AlB2-type magnesium diboride (10-11) (P6/mmm, #191) (film 8.5 angstroms in thickness) was studied in PBEsol, where its vacuum work function equals 3.59 eV.
Within AM05, Fe6PtNi2 (100) (C2/m, #12) (film 10.5 angstroms in thickness) is found to have a vacuum work function of 3.45 eV.
Within N12, HfNbNiSi2 (010) (C2/m, #12) (film 7.6 angstroms in thickness) is found to have a vacuum work function of 4.07 eV.
The (11-20) surface of IrRhNi2Al4 (R-3m) (4.2 Å film) was studied in r2SCAN, where its vacuum work function equals 4.86 eV.
Within rVV10, a 2D sheet of Mo2VSe5Te (Cm, #8) (2 layers thick) (remark: doubtful) is found to have a vacuum work function of 5.46 eV.
The (010) surface of VMo4 (C2/m) (6.6 Å film) was studied in HSE06, where its vacuum work function equals 4.77 eV.
Within r2SCAN, RhCo2Pt (100) (I-4m2, #119) (film 7.4 angstroms in thickness) is found to have a vacuum work function of 4.69 eV.
Within HISS, Rh4Cu (110) (I4/m, #87) (film 8.4 angstroms in thickness) is found to have a vacuum work function of 4.50 eV.
Nb5Mn4Ru (110) (P4/mmm, #123) (film 4.3 angstroms in thickness) was studied in HSE06 (remark: doubtful), where its vacuum work function equals 4.21 eV.
TaRu (100) (Cmmm, #65) (film 12.2 angstroms in thickness) was studied in r2SCAN, where its vacuum work function equals 3.91 eV.
La5Se4S (100) (I4/mmm, #139) (film 4.2 angstroms in thickness) was studied in HSE06, where its vacuum work function equals 2.39 eV.
Within HISS, YZr5Zn6 (001) (Immm, #71) (film 7.1 angstroms in thickness) is found to have a vacuum work function of 4.20 eV.
Within HSE06, a (111) film of Ti6In2N (about 10 Å thick (on the ordered crystal's own axes)) is found to have a vacuum work function of 4.61 eV.
A (10-10)-oriented film of La3IrNi2Zn3 (roughly 12 angstroms thick, using the ordered phase's crystallographic axes) was studied in v2-sregTM, where its vacuum work function equals 2.73 eV.
Within HSE06, TaNiSi (10-10) (P-62m, #189) (film 15.9 angstroms in thickness) is found to have a vacuum work function of 3.75 eV.
Y4RhNi (110) (C2/c, #15) (film 12.4 angstroms in thickness) was studied in HSE06, where its vacuum work function equals 3.24 eV.
Within HISS, Ba2SrZn2Ga2 (11-20) (R-3m, #166) (film 11.2 angstroms in thickness) is found to have a vacuum work function of 2.75 eV.
The (010) surface of URuB4 (Cmmm) (9.3 Å film) was studied in PBEsol+SOC, where its vacuum work function equals 3.30 eV.
Within LDA, AgGa2Al3 (010) (C2/m, #12) (film 4.3 angstroms in thickness) is found to have a vacuum work function of 4.41 eV.
Within PBEsol, the (110) surface of TiCrIrZn (F-43m) (8.5 Å film) is found to have a vacuum work function of 4.68 eV.
Within r2SCAN, V substituting for Ti (next to 1 S and 5 Se) in a sheet of Hf3Ti2S4Se6 (1 in 4) is found to have a vacuum work function of 5.90 eV.
Ti4Ga5Sn (110) (P4/m, #83) (film 9.0 angstroms in thickness) was studied in PBEsol, where its vacuum work function equals 3.74 eV.
Ir substituting for V in a sheet of PdV2Te6 (1 in 6) was studied in LDA (remark: doubtful), where its vacuum work function equals 5.00 eV.
Within HSE06, MgHf2Ir3 (110) (P4/mmm, #123) (film 6.7 angstroms in thickness) is found to have a vacuum work function of 4.47 eV.
V5Cr4Zn (101) (P4/mmm, #123) (film 8.6 angstroms in thickness) was studied in HSE06, where its vacuum work function equals 3.70 eV.
Within HISS, Sc5PtNi4 (110) (P4/mmm, #123) (film 8.9 angstroms in thickness) is found to have a vacuum work function of 3.53 eV.
The (110) surface of Ta3NbMo2 (P4/mmm) (9.1 Å film) was studied in vdW-DF-cx, where its vacuum work function equals 4.25 eV.
Mo4C3 (11-20) (R3m, #160) (film 6.0 angstroms in thickness) was studied in HSE12, where its vacuum work function equals 4.27 eV.
Within HSE06, the (110) surface of RuCuGa2 (P4/mmm) (8.8 Å film) is found to have a vacuum work function of 4.70 eV.
Au2AgIn (100) (I-4m2, #119) (film 8.2 angstroms in thickness) was studied in PBEsol, where its vacuum work function equals 4.57 eV.
The (111) surface of Mg3Ga (Pm-3m) (7.5 Å film) was studied in LDA, where its vacuum work function equals 4.09 eV.
Within rev-vdW-DF2, BaGa5 (11-20) (P6/mmm, #191) (film 9.1 angstroms in thickness) is found to have a vacuum work function of 3.41 eV.